[WC] Au3In2Ag (space group C2/m, No. 12): energy of formation = -0.1 eV/atom
[SevenNet-0 (machine-learned potential)] Ba2TiSnO6 (space group P4/mmm, No. 123), +1.5% uniaxial strain along [100]: energy relative to the unstrained cell = 1.923 meV/atom, uniaxial stress, positive in tension = 2.905 GPa
[GGA-PBE] Mn4ZnO8 (space group C2/m, No. 12): energy of formation = -1.6 eV/atom
[PBE0@PBE] ordered Ba0.5Ca0.5HfO3 (space group P4/mmm, No. 123): theoretical smallest direct gap = 6.246 eV
[optB86b-vdW] A15 Ta3Au: density of states within about 0.2 eV of the Fermi level = 1.474 states/eV per atom
[GGA-PBEsol] ThGeO4 (space group I41/amd) (remark: without LO-TO splitting): top optical phonon = 804 cm-1
[r²SCAN] ordered Zr0.5Ti0.5N (space group R-3m, No. 166), on the lattice of ZrMoN2: theoretical band gap = 0.0 eV
[GGA-PBEsol] Li2GaAlO4 (space group C2/m): theoretical band gap = 4.7 eV
[rSCAN] MgGeO2 (space group Cmc2_1, No. 36) (remark: doubtful: it includes the strain energy of another functional's geometry): energy of formation = -1.9 eV/atom
[mBJ] tetragonal strontium titanate, -3.6% biaxial strain in the (001) plane, other dimensions held (remark: doubtful): hole mass (harmonic mean over directions) = 1.924 m_e
[GGA-PBE] InAlSb2 (space group Cm): mean distance from the Al site to its 5 nearest neighbours = 2.887 Å
[GGA-PBE] scandium(III) sulfide (space group C2/m, No. 12), -0.5% uniaxial strain along [010]: volume = 21 Å³/atom
[LDA] SrCo2 (space group Fd-3m, No. 227), on the lattice of SrRh2: net moment = 0.9 μB/atom
[LDA] ordered Sb0.5P1.5In (space group P-6m2, No. 187) (remark: doubtful): density of states within about 0.2 eV of the Fermi level = 0.404 states/eV per atom
[rev-vdW-DF2] Sc2Ge2Te5 (space group P-3m1, No. 164), -1.2% uniaxial strain along [0001]: volume = 28 Å³/atom
[GGA-PBE] La5Fe4AuAl15 (space group I4mm, No. 107): largest spin moment on one atom = 1.940 μB
[Stillinger-Weber (force field)] ordered Zn0.5Hg0.5S0.5Se0.5 (space group R3m, No. 160): volume = 24 Å³/atom
[GGA-PBEsol] Sr3TiRuO7 (space group I4mm), -3% biaxial strain in the (110) plane: lattice constant a = 3.858 Å, lattice constant c = 19.77 Å, density = 5.920 g/cm³, mean distance to the nearest neighbour = 2.059 Å, shortest distance from O to its first shell of neighbours = 1.914 Å, longest distance from O to its first shell of neighbours = 1.990 Å
[GGA-PBE] ordered Mg0.75Zn0.25O (space group R-3m, No. 166), +1% uniaxial strain along [0001], other dimensions held: mean distance to the nearest neighbour = 2.137 Å, shortest distance from O to its first shell of neighbours = 2.124 Å, longest distance from O to its first shell of neighbours = 2.174 Å
[GGA-PBEsol] Al3InN4 (space group I4/mmm): lattice constant a = 4.265 Å, lattice constant c = 8.383 Å, density = 5.485 g/cm³, mean distance to the nearest neighbour = 2.046 Å, shortest distance from In to its first shell of neighbours = 2.132 Å, longest distance from In to its first shell of neighbours = 2.241 Å
[GGA-PBEsol] iron selenide (space group P6_3/mmc, No. 194), spins alternating (0001) planes (remark: doubtful): net moment = 0.0 μB/atom
[LDA+U] ordered W0.5Mo0.5O3 (space group P4mm, No. 99) (remark: doubtful): mean electron mass = 0.24 m_e
[GGA-PBEsol] Cd4BeZnSe2Te4 (space group P3m1): volume = 29 Å³/atom
[GGA-PBE] rock-salt RbF (space group Fm-3m), -3% biaxial strain in the (110) plane: mean electron mass = 0.48 m_e